WCoB in Pnma, (210) surface by RPBE (remark: on (210), next to Co and W) → RPBE activation energy for N2 dissociation from the gas phase 0.91 eV
NiRh3 in No. 63, (0 0 1) slab by RPBE (remark: on (001), nearest to Ni and Rh) → RPBE activation energy for N2 dissociation from the gas phase 2.17 eV, DFT-RPBE N2 dissociation barrier relative to the adsorbed molecule 2.44 eV, RPBE energy of the N2 dissociation transition state relative to the gas-phase molecule and clean surface 2.17 eV
Rh4Pd2Be5 in No. 107, (0 0 1) slab by RPBE (remark: on the Rh side of (001), nearest to Rh) → RPBE activation energy for N2 dissociation from the gas phase 1.10 eV, DFT-RPBE N2 dissociation barrier relative to the adsorbed molecule 1.62 eV, RPBE energy of the N2 dissociation transition state relative to the gas-phase molecule and clean surface 1.1 eV, E_ads(dissociated N2, adjacent fragments, RPBE) 0.76 eV
NbCoSi in No. 62, (2 1 0) slab by RPBE (remark: on (210), next to Co, Nb and Si) → RPBE activation energy for N2 dissociation from the gas phase 0.88 eV, DFT-RPBE N2 dissociation barrier relative to the adsorbed molecule 1.30 eV, RPBE energy of the N2 dissociation transition state relative to the gas-phase molecule and clean surface 0.88 eV, E_ads(dissociated N2, adjacent fragments, RPBE) -0.75 eV
Y6NiGa3Ge2 in No. 11, (0 0 1) slab by RPBE (remark: on (001), with the saddle 0.62 eV below the gas) → RPBE activation energy for N2 dissociation from the gas phase 0.00 eV
La2Si3 in Cmcm, (010) surface by RPBE (remark: on (010), next to La and Si) → RPBE activation energy for N2 dissociation from the gas phase 0.62 eV, DFT-RPBE N2 dissociation barrier relative to the adsorbed molecule 1.01 eV, RPBE energy of the N2 dissociation transition state relative to the gas-phase molecule and clean surface 0.62 eV, E_ads(dissociated N2, adjacent fragments, RPBE) -1.34 eV
Zr15WN16 in No. 229, (1 0 0) slab by RPBE (remark: on the Zr7WN8 side of (100), next to N and Zr) → RPBE activation energy for N2 dissociation from the gas phase 2.36 eV, DFT-RPBE N2 dissociation barrier relative to the adsorbed molecule 3.29 eV, RPBE energy of the N2 dissociation transition state relative to the gas-phase molecule and clean surface 2.36 eV
Th4Fe4AlSi3 in No. 99, (0 0 1) slab by RPBE (remark: on the first side of (001), next to Th) → RPBE activation energy for N2 dissociation from the gas phase 0.33 eV
TiTa2WP4 in Pmm2, (001) surface by RPBE (remark: on the Ti side of (001), with the saddle 0.44 eV below the gas) → RPBE activation energy for N2 dissociation from the gas phase 0.00 eV
Zr4Os7Ge6 in Im-3m, (111) surface by RPBE (remark: on (111), nearest to Os) → RPBE activation energy for N2 dissociation from the gas phase 0.81 eV, RPBE energy of the N2 dissociation transition state relative to the gas-phase molecule and clean surface 0.81 eV
SrLaNiCu2 in Cmcm, (010) surface by RPBE (remark: on (010), next to La, Ni and Sr) → RPBE activation energy for N2 dissociation from the gas phase 0.14 eV, DFT-RPBE N2 dissociation barrier relative to the adsorbed molecule 0.96 eV, RPBE energy of the N2 dissociation transition state relative to the gas-phase molecule and clean surface 0.14 eV
Tc3Co in Pmm2, (010) surface by RPBE (remark: on the Tc7Co side of (010), next to Tc) → RPBE activation energy for N2 dissociation from the gas phase 0.37 eV, DFT-RPBE N2 dissociation barrier relative to the adsorbed molecule 0.73 eV, RPBE energy of the N2 dissociation transition state relative to the gas-phase molecule and clean surface 0.37 eV
MnFeB in No. 69, (1 3 1) slab by RPBE (remark: on (131), next to Fe and Mn) → RPBE activation energy for N2 dissociation from the gas phase 0.52 eV, DFT-RPBE N2 dissociation barrier relative to the adsorbed molecule 1.21 eV, E_ads(dissociated N2, adjacent fragments, RPBE) -0.78 eV
Y2OsPtAl2 in No. 26, (0 1 1) slab by RPBE (remark: on the Y2Os side of (011), next to Os and Y) → RPBE activation energy for N2 dissociation from the gas phase 0.34 eV, DFT-RPBE N2 dissociation barrier relative to the adsorbed molecule 1.22 eV, RPBE energy of the N2 dissociation transition state relative to the gas-phase molecule and clean surface 0.34 eV, E_ads(dissociated N2, adjacent fragments, RPBE) -0.33 eV
Ta2OsB2 in No. 59, (0 0 1) slab by RPBE (remark: on (001), next to Os) → RPBE activation energy for N2 dissociation from the gas phase 0.37 eV, DFT-RPBE N2 dissociation barrier relative to the adsorbed molecule 1.37 eV, RPBE energy of the N2 dissociation transition state relative to the gas-phase molecule and clean surface 0.37 eV, E_ads(dissociated N2, adjacent fragments, RPBE) -0.62 eV
Lu3Ru2In in No. 63, (0 1 0) slab by RPBE (remark: on (010), next to Lu and Ru) → RPBE activation energy for N2 dissociation from the gas phase 0.74 eV
Mg2Co2NiSi in Cmcm, (011) surface by RPBE (remark: on (011), next to Co, Mg, Ni and Si) → RPBE activation energy for N2 dissociation from the gas phase 0.92 eV, DFT-RPBE N2 dissociation barrier relative to the adsorbed molecule 1.43 eV, RPBE energy of the N2 dissociation transition state relative to the gas-phase molecule and clean surface 0.92 eV, E_ads(dissociated N2, adjacent fragments, RPBE) -0.96 eV
Ca2Fe9Al8 in R-3m, (0001) surface by RPBE (remark: on the Al side of (0001), nearest to Fe) → RPBE activation energy for N2 dissociation from the gas phase 0.03 eV
Sc2Ni2In in No. 65, (0 1 0) slab by RPBE (remark: on the Sc side of (010), next to Ni and Sc) → RPBE activation energy for N2 dissociation from the gas phase 0.05 eV, DFT-RPBE N2 dissociation barrier relative to the adsorbed molecule 1.12 eV, RPBE energy of the N2 dissociation transition state relative to the gas-phase molecule and clean surface 0.05 eV, E_ads(dissociated N2, adjacent fragments, RPBE) -1.58 eV
ZrCoSi in No. 62, (1 0 1) slab by RPBE (remark: on (101), next to Si and Zr) → RPBE activation energy for N2 dissociation from the gas phase 0.41 eV, DFT-RPBE N2 dissociation barrier relative to the adsorbed molecule 1.09 eV, RPBE energy of the N2 dissociation transition state relative to the gas-phase molecule and clean surface 0.41 eV
LaMg4Zn in No. 187, (10-10) slab by RPBE (remark: on the LaMg side of (10−10), nearest to La) → RPBE activation energy for N2 dissociation from the gas phase 0.03 eV
Sc2Co3Ga in No. 164, (11-20) slab by RPBE (remark: on (11−20), nearest to Co and Sc) → RPBE activation energy for N2 dissociation from the gas phase 0.06 eV
La2OsPtAl2 in No. 26, (0 1 1) slab by RPBE (remark: on the LaOs side of (011), next to La and Os) → RPBE activation energy for N2 dissociation from the gas phase 0.41 eV, DFT-RPBE N2 dissociation barrier relative to the adsorbed molecule 1.14 eV, RPBE energy of the N2 dissociation transition state relative to the gas-phase molecule and clean surface 0.41 eV, E_ads(dissociated N2, adjacent fragments, RPBE) -0.80 eV
L12 ScAl3 in Pm-3m, (111) surface by RPBE (remark: on (111), next to Al and Sc) → RPBE activation energy for N2 dissociation from the gas phase 1.15 eV, DFT-RPBE N2 dissociation barrier relative to the adsorbed molecule 1.42 eV, RPBE energy of the N2 dissociation transition state relative to the gas-phase molecule and clean surface 1.15 eV, E_ads(dissociated N2, adjacent fragments, RPBE) -1.54 eV